- ZrPd (No. 129): DFT-HSE06 mean density of states in a window of roughly ±0.2 eV centred on E_F 0.530 states/eV per atom, average v_F 3.190 10⁵ m/s, isotropic shear modulus μ (Hill approximation) 53.26 GPa, E_VRH 140.8 GPa, stiffness matrix element C11 173.9 GPa, stiffness matrix element C12 122.0 GPa
- TaNiGa2 (No. 123): RPA@r2SCAN ΔE_f -0.29 eV atom⁻¹
- TiNbTe (P4/nmm): r2SCAN+D3(BJ) cell volume per atom 21.0 Å³/atom
- RhPt3Pd2 (No. 123): DFT (LDA) mean density of states in a window of roughly ±0.2 eV centred on E_F 1.894 states/eV per atom
- MgAg5 (P-62m): HSE12 mean density of states in a window of roughly ±0.2 eV centred on E_F 0.222 states/eV per atom
- AgMnF3 (No. 221): SCAN ΔE_f -2.12 eV atom⁻¹
- MgCo4Ga3 (No. 166): PET-OMat-S (machine-learned potential) isotropic shear modulus μ (Hill approximation) 82.10 GPa, E_VRH 209.3 GPa, stiffness matrix element C11 280.4 GPa, stiffness matrix element C12 102.2 GPa, stiffness matrix element C13 81.16 GPa, stiffness matrix element C33 303.2 GPa
- Ba4TiRuO8 (No. 65), -1.5% uniaxial strain along [010], other dimensions held: DFT-HSE06 magnetization M 0.14 μB/atom
- Zr6NiGe2 (No. 189): SevenNet-l3i5 (machine-learned potential) isotropic shear modulus μ (Hill approximation) 36.56 GPa, E_VRH 99.80 GPa, stiffness matrix element C11 178.7 GPa, stiffness matrix element C12 108.0 GPa, stiffness matrix element C13 102.8 GPa, stiffness matrix element C33 138.6 GPa
- La2Co2PbGe3Si2 (No. 46): vdW-DF-cx (remark: doubtful: it includes the strain energy of another functional's geometry) ΔE_f -0.58 eV atom⁻¹
- BeHgZn2Se4 (No. 160): CAM-B3LYP calculated E_g 4.39 eV
- Sr2CaNSb (No. 74): DFT-r2SCAN ΔE_f -1.18 eV atom⁻¹
- Co2Au2GaSb (P-6m2): AM05 (remark: doubtful: it includes the strain energy of another functional's geometry) ΔE_f 0.06 eV atom⁻¹
- TaTiW2 (No. 221): TPSS mean density of states in a window of roughly ±0.4 eV centred on E_F 1.177 states/eV per atom
- MoReS4 (No. 11), at 4 GPa: rev-vdW-DF2 mean density of states in a window of roughly ±0.4 eV centred on E_F 0.299 states/eV per atom
- BaSrHgGe (P-43m): DFT-r2SCAN (remark: doubtful) configurational energy (F-43m ordering taken as zero) 74.07 meV atom⁻¹